Calculated properties

Calculations on calcium metagermanate perovskite (Pnma, No. 62) with DFT-r2SCAN yield a cohesive energy per atom of 5.34 eV per atom.
With DFT-r2SCAN, we obtain for CdCl2-type nickel(II) chloride a cohesive energy per atom of 3.47 eV per atom. In the lab, it shows a cohesive energy of 3.37 eV per atom (heats of formation).
Calculations on alpha-BaZn₂As₂ with DFT-r2SCAN yield a cohesive energy per atom of 2.98 eV per atom.
Calculations on caesium metavanadate (Pbcm, No. 57) with DFT-r2SCAN yield a cohesive energy per atom of 5.32 eV per atom.
With DFT-r2SCAN, we obtain for CsCl-type cesium bromide (Pm3̄m, No. 221) a cohesive energy per atom of 3.03 eV per atom. Experiment gives it a cohesive energy of 591 kJ/mol (heats of formation).
With DFT-r2SCAN, we obtain for ThSi2 (P6/mmm) a cohesive energy per atom of 5.71 eV per atom.
With r²SCAN+rVV10, we obtain for Si2 Th3 (P4/mbm, No. 127) a cohesive energy per atom of 6.43 eV per atom.
Calculations on Rh1 Ti1 (P4/mmm, No. 123) with r²SCAN+rVV10 yield a cohesive energy per atom of 6.16 eV per atom.
With DFT-r2SCAN, we obtain for alpha-K₂Hg₃Sn₂S₈ a cohesive energy per atom of 2.87 eV per atom.
With DFT-r2SCAN, we obtain for KYbW2O8 (C2/c) a cohesive energy per atom of 6.14 eV per atom.
With DFT-r2SCAN, we obtain for CdCl2-type cobalt(II) chloride a cohesive energy per atom of 3.44 eV per atom. Experiment gives it a cohesive energy of 3.42 eV per atom (heats of formation).
With r²SCAN+rVV10, we obtain for AgGaTe2 (I-42d) a cohesive energy per atom of 3.10 eV per atom. In the lab, it shows a cohesive energy of 2.81 eV per atom (mass spectrometry).
With AFQMC, we obtain for MgAl2O4 spinel (Fd-3m) (on the r2SCAN structure) a cohesive energy per atom of 6.16 eV per atom. Measurements on it find a cohesive energy of 6.101 eV per atom.
With DFT-r2SCAN, we obtain for alpha′-NaV₂O₅ a cohesive energy per atom of 5.65 eV per atom.
Calculations on Ni2HfGa (Fm-3m) (on the r2SCAN structure) with RPA yield a cohesive energy per atom of 4.95 eV per atom.
With diffusion Monte Carlo, we obtain for α-CdSO4 (Pmn21) (on the r2SCAN structure) a cohesive energy per atom of 3.99 eV per atom.
Calculations on Al1 Sc2 (P6₃/mmc, No. 194) with DFT-r2SCAN yield a cohesive energy per atom of 4.26 eV per atom.
With DFT-r2SCAN, we obtain for B2 ScRu (Pm-3m) a cohesive energy per atom of 5.71 eV per atom.
Calculations on dithallium telluride (C2/c, No. 15) with DFT-r2SCAN yield a cohesive energy per atom of 2.51 eV per atom. In the lab, it shows a cohesive energy of 2.22 eV per atom (heats of formation).
With r²SCAN+rVV10, we obtain for rubidium-intercalated graphite (RbC₈) a cohesive energy per atom of 7.00 eV per atom.
With r²SCAN+rVV10, we obtain for h-YMO (P6₃cm, No. 185) a cohesive energy per atom of 6.36 eV per atom.
Calculations on BaFeF4 (Cmc21) with r²SCAN+rVV10 yield a cohesive energy per atom of 5.10 eV per atom.
With DFT-r2SCAN, we obtain for ReB4 (P63/mmc) a cohesive energy per atom of 6.66 eV per atom.
Calculations on thallium cadmium sulfate (P2₁3, No. 198) with r²SCAN+rVV10 yield a cohesive energy per atom of 4.19 eV per atom.